Simulation summary

dielectric-dependent PBE0 run on 4H-SiC covered by a-MgO (remark: a learned potential made the glass) finished: theoretical insulator gap = 5.660 eV